DFT results

Compound  Case  Theory  Remark  Mean defect scattering rate of 2 THz phonons [ns⁻¹]  Mean defect scattering rate of 3 THz phonons [ns⁻¹]  Mean defect scattering rate of 4 THz phonons [ns⁻¹]  Mean defect scattering rate of 6 THz phonons [ns⁻¹]  Mean defect scattering rate of 8 THz phonons [ns⁻¹]  Mean defect scattering rate of 12 THz phonons [ns⁻¹]
4H-SiC  S_C, 4H polytype, hexagonal (h) C site, neutral, 1e20 defects/cm³  r²SCAN + T-matrix and Boltzmann transport  this method missed its lab check  0.15  0.85  3.2  36  170  95